Computed values

am-InGaZnO₄, O atom (bonded to 1 In, 1 Ga and 1 Zn; 1.59 Å from the defect) at an O vacancy holding two H (charge +2; as one H on metal and a hydroxyl; the missing O was bonded to 3 In and 1 Zn; nearest metals Zn at 1.7 Å, In at 2.2 Å, In at 2.3 Å, In at 2.5 Å and Zn at 3.0 Å) by HSE06 on r²SCAN geometries (remark: such values missed their lab check; a learned potential made the glass) -> ¹⁷O quadrupolar coupling constant C_Q 4.42 MHz